## amorphous indium-zinc oxide (1:1 In:Zn), In atom (bonded to 5 O; 3.79 Å from the defect) at interstitial H (charge -1; as H on metal; nearest metals Zn at 1.6 Å, In at 2.0 Å, Zn at 2.4 Å, Zn at 2.7 Å and Zn at 3.1 Å)
r2SCAN meta-GGA results
remark: not checked against measurements; a learned potential made the glass; usually not the lowest form at this charge; includes a lasting rearrangement of the glass; without the cell's charged background, about 0.2 eV higher per unit of positive charge; with the core hole its sign may differ
initial-state In 1s core-level binding energy shift relative to the In average in the defect-free film: 0.16 eV
ΔE_B(In 1s, initial state) with respect to the same site in the defect-free cell: 0.00 eV

## amorphous indium-zinc oxide (2:1 In:Zn), In atom (bonded to 5 O and 1 H; to 6 O without the defect; 2.20 Å from the defect) at an O vacancy holding one H (charge +1; as H on metal; the missing O was bonded to 4 In; nearest metals In at 2.1 Å, In at 2.2 Å, In at 2.4 Å, In at 2.8 Å and Zn at 3.7 Å)
r2SCAN meta-GGA results
remark: not checked against measurements; a learned potential made the glass; the structure isn't a minimum in HSE06; without the cell's charged background, about 0.2 eV higher per unit of positive charge; with the core hole its sign may differ
initial-state In 1s core-level binding energy shift relative to the In average in the defect-free film: 0.32 eV
ΔE_B(In 1s, initial state) with respect to the same site in the defect-free cell: 0.21 eV

## amorphous-phase In2O3, In atom (bonded to 6 O; 2.73 Å from the defect) at interstitial H (charge -1; as a hydroxyl; nearest metals In at 2.5 Å, In at 2.6 Å, In at 2.7 Å, In at 2.9 Å and In at 3.0 Å)
r2SCAN meta-GGA results
remark: not checked against measurements; a learned potential made the glass; it may ionize in a larger cell; metals trap two of the electrons, and in HSE06 such forms are almost never as stable as charge +1; without the cell's charged background, about 0.2 eV higher per unit of positive charge; with the core hole its sign may differ
initial-state In 1s core-level binding energy shift relative to the In average in the defect-free film: -0.47 eV
ΔE_B(In 1s, initial state) with respect to the same site in the defect-free cell: -0.10 eV

## In-Ga-Zn oxide (amorphous, 2:3:1 metal atomic ratio), In atom (neighbours O at 2.04, 2.12, 2.12, 2.19 and 2.19 Å; nearest metal Ga at 3.17 Å; 1.83 Å from the defect) at an O vacancy (charge +2; the missing O was bonded to 2 In and 2 Zn; nearest metals In at 1.8 Å, Zn at 2.0 Å, Zn at 2.3 Å, In at 3.0 Å and Ga at 3.3 Å)
r2SCAN meta-GGA results
remark: not checked against measurements; a learned potential made the glass; without the cell's charged background, about 0.2 eV higher per unit of positive charge; with the core hole its sign may differ
initial-state In 1s core-level binding energy shift relative to the In average in the defect-free film: -0.28 eV
ΔE_B(In 1s, initial state) with respect to the same site in the defect-free cell: -0.58 eV